DFT results

| Formula | Space group | Functional | Calculated energy gap [eV] |
|---|---|---|---|
| CdBiAsBr₂ | No. 156 | rev-vdW-DF2 | 0.38 |